compound & symmetry & system & functional & result \\
\hline
Ti$_{4}$CN$_{3}$ & P2/c & - & DFT-PBEsol & superconducting gap Δ 0.48 meV; relative spread of the superconducting gap 46 %; London penetration depth λ$_{L}$ 44 nm; ξ 160 nm; renormalized Sommerfeld coefficient γ$_{0}$(1 + λ$_{ep}$) 10 mJ/(K² mol of formula units); spin-summed density of states at the Fermi energy 0.37 per eV per atom \\
MgAg$_{2}$GeTe$_{4}$ & I$\bar{4}$2m & T/K = 300 & r²SCAN+rVV10 & lattice contribution to the thermal conductivity along a within one grain of size 100 nm 0.79 W/(m K); lattice thermal conductivity along the b axis within a single 100 nm grain 0.79 W/(m K); lattice thermal conductivity along the c axis within a single 100 nm grain 0.49 W/(m K) \\
Sr3DyRhO6 & R-3c & at 300 K & DFT-r2SCAN & lattice contribution to the thermal conductivity along a within one grain of size 100 nm 3.0 W/(m K); lattice thermal conductivity along the b axis within a single 100 nm grain 3.0 W/(m K); lattice thermal conductivity along the c axis within a single 100 nm grain 5.3 W/(m K) \\
C$_{4}$H$_{6}$O$_{7}$Sr & P2$_{1}$ & - & r²SCAN+rVV10 and r²SCAN & vibrational frequency with the highest IR intensity 3256 cm^-1; integrated IR intensity (strongest peak) 1143 km/mol; total IR intensity 12117 km/mol; frequency of the highest polar LO mode 3764 cm^-1 \\